Simulation summary

Formula, Space group, Case, Method, Result, experiment
Bi₂Se₂Te, -, "two-dimensional crystal, +1.6% in-plane biaxial strain", LDA, ionization potential (IP) 6.16 eV, -
wurtzite magnesium monoxide, "P6₃mc, #186", -, GW (G0W0 from PBE), calculated band gap 5.71 eV, "MgO (rock-salt, Fm-3m): band gap 7.8 eV (approximate)"